Computed values

Hf(OiPr)4 adsorbed on bare Cu(111), coverage 0.67 per nm², intact / rev-vdW-DF2 / shortest bond from adsorbate Hf to surface Cu: 3.26 angstrom